Q: What does r2SCAN+rVV10 shifted to the HSE06 gap give for HgCd2S3 (space group Cmc2_1, No. 36)?
A: The refractive index n (λ → ∞) is 2.44, the ion-clamped dielectric constant is 5.96, the real part of the complex refractive index at 589 nm is 2.64, the Δn (long-wavelength limit) is 0.010, the birefringence Δn at 589 nm is 0.046 and the direct-transition absorption onset at α = 1 × 10⁴ cm⁻¹ is 1.64 eV.

Q: What does r2SCAN with spin–orbit coupling give for potassium dimolybdate (space group C2/m, No. 12)?
A: The spin splitting of the valence band is 0.00 meV, the valence-band spin-splitting strength αv is 0.00 eV Å, the energy separation of the spin-split conduction bands is 0.00 meV and the conduction-band spin-splitting coefficient α is 0.00 eV Å.